According to DFT (r2SCAN), a Pb atom occupying a Ge lattice site in Ag2GeSeTe2 [Cm] (substituted fraction x = 1/6) has an a-axis length of 7.529 angstrom, a lattice constant b of 13.24 angstrom, a lattice parameter c of 7.190 angstrom, a mean dopant–neighbour distance over the 4 closest atoms of 2.882 angstrom and a ΔV/V (per-atom volumes) of 1.528 %. At the DFT (LDA) level, a C atom occupying an O lattice site (site 4 of 5) in monoclinic InVO4 [C2/m] (substituted fraction x = 1/16) shows a calculated largest gap near EF of 0.866 eV and a calculated HOMO-LUMO energy gap ΔEHL of 0.866 eV. According to PET-OMat-S (machine-learned potential), CrMnRuSb [F-43m] has a V/N of 14.8 A^3/atom. At the DFT (r2SCAN) level, a Cr atom occupying a Mn lattice site in MnFe3N4 [I-42m] (substituted fraction x = 1/4) (remark: doubtful: the cells may be in different spin or electronic states, so their differences needn't come from the stated change) shows a N(E) within ~0.4 eV of EF of 0.540 states/eV per atom, a total spin moment per cell of 9.051 μ_B and a maximum site-projected spin moment of 2.781 μ_B. At the DFT (PBEsol) level, CsNa2F3 [Immm] shows a V/N of 17.3 A^3/atom. According to TASK, a neutral P antisite on the Hf site in HfZr3P4 [Pm-3m] (32-site supercell) has a N(E) within ~0.4 eV of EF of 0.414 states/eV per atom. According to HSE03, a W atom occupying a Ti lattice site in Ti4N5 [I4/m] (substituted fraction x = 1/16) has a N(E) within ~0.4 eV of EF of 0.214 states/eV per atom. According to DFT (LDA), a (100) film of Fe3Ir (about 8 Å thick ({0001} on the underlying hexagonal axes), with Ru for the outermost Fe) has a workfunction of 5.42 eV. According to DFT (LDA), a free-standing 2D crystal of Ca2In2S5 [P-3m1] (N = 2 layers) has an electron affinity (EA) of 5.12 eV. According to hybrid DFT (HSE06), YbCuAs2 [P4/nmm] (remark: doubtful: it includes the strain energy of another functional's geometry) has a formation energy of -0.63 eV/atom. At the DFT (r2SCAN) level, a Ga atom occupying a Ta lattice site in anti-CdI2-type Ta2C (with 16.7% gallium) shows an a-axis length of 3.096 angstrom, a lattice parameter c of 4.943 angstrom, a mean dopant–neighbour distance over the 3 closest atoms of 2.386 angstrom and a ΔV/V (per-atom volumes) of -0.951 %. According to r2SCAN+D3(BJ), a neutral Zr-on-Ti antisite (site 2 of 2) in ZrTi2Sn2S10 [P3m1] (45-atom cell, from the pure elements) has an E_form of -1.07 eV. At the PBEsol+DMFT level, NdTiGe [P4/nmm] shows a largest local d moment surviving at long times in the paramagnet of 0.351 μ_B, a max. d-shell μ_inst of 1.654 μ_B and a QP mass enhancement of 1.217. According to DFT (r2SCAN), a Bi atom occupying a Sn lattice site (next to 6 Se) in Sn2Ge2S3Se5 [P3m1] (substituted fraction x = 1/6) (remark: doubtful: it includes the strain energy of another functional's geometry) has a substitution energy E_sub of 1.29 eV. According to DFT (PBEsol), the Cd2Zn3Se5(11-20) surface [R3m] (4.1 Å thick) has a surface formation energy of 0.29 J m⁻². At the WC level, the Ba2MgP2(100) surface [Cmc21] (8.9 Å thick) shows a calculated bandgap energy of 0.86 eV. According to r2SCAN+SOC, a Cu atom occupying a Pd lattice site in Y2PdGa [P21/m] (substituted fraction x = 1/8) (remark: doubtful: it includes the strain energy of another functional's geometry) has a substitution energy E_sub of 1.34 eV. At the DFT (r2SCAN) level, RuNiGe4 [I4/mcm] shows a formation energy of -0.09 eV/atom. At the vdW-DF level, a neutral Au-site vacancy (site 4 of 4) in Au4In3Sb3 [P3m1] (30-site supercell) shows a N(E) within ~0.4 eV of EF of 0.380 states/eV per atom. According to DFT (r2SCAN), the BaScAs(101) surface [P4/nmm] (15.9 Å thick) has a surface formation energy of 0.85 J m⁻². At the DFT (PBEsol) level, the IrRh4(10-11) surface [R-3m] (6.9 Å thick) shows a N(E) within ~0.2 eV of EF of 1.588 states/eV per atom. According to DFT (r2SCAN), Mg2ZnO3 [Cmc21] has a formation energy of -2.51 eV/atom. At the hybrid DFT (HSE06) level, a Cd atom occupying a Hg lattice site in AgCuHgSiSe4 [I-4] (substituted fraction x = 1/4) shows a calculated largest gap near EF of 0.941 eV and a calculated HOMO-LUMO energy gap ΔEHL of 0.941 eV. At the MS0 level, the Mg2Zn3STe4(11-20) surface [R3m] (4.3 Å thick) (remark: doubtful: it includes the strain energy of another functional's geometry) shows a surface formation energy of 0.28 J m⁻². According to DFT (r2SCAN), the MoPd2(0001) surface [R-3m] (13.4 Å thick) has a N(E) within ~0.2 eV of EF of 1.012 states/eV per atom. According to HSE03, the Cs2PdS2(110) surface [Cmc21] (10.6 Å thick) has a calculated bandgap energy of 1.09 eV. At the vdW-DF2 level, CoRuPt2Ni6Al6 [Imm2] (remark: doubtful: it includes the strain energy of another functional's geometry) shows an energy of mixing ΔE_mix (reference states: CoPtNi3Al3 and RuPtNi3Al3, both in space group Amm2) of 1.793 meV/atom. At the hybrid DFT (HSE06) level, a S atom occupying an O lattice site (next to 3 Ga) in ZnGa2GeO6 [P-3m1] (substituted fraction x = 1/24) shows a calculated largest gap near EF of 1.216 eV and a calculated HOMO-LUMO energy gap ΔEHL of 1.216 eV. According to hybrid DFT (HSE06), a Hf atom occupying a Ta lattice site (12-fold site) in Ta7Cu6 [R-3m] (substituted fraction x = 1/28) has a substitution energy E_sub of 0.11 eV. According to vdW-DF3-opt1, the Rh2Al3(0001) surface [P-3m1] (10.2 Å thick) has a calculated bandgap energy of 0.00 eV. According to GAM, Cd substituting for Mg (site 2 of 3) in Ba2Mg4GaSn3 [C222] (1 in 12) (remark: doubtful: it includes the strain energy of another functional's geometry) has a substitution energy E_sub of -0.03 eV. At the SCAN+rVV10 level, the KMnCl3(101) surface [P4/mbm] (8.1 Å thick) (remark: not the ground state; doubtful: it includes the strain energy of another functional's geometry) shows a surface formation energy of 0.30 J m⁻².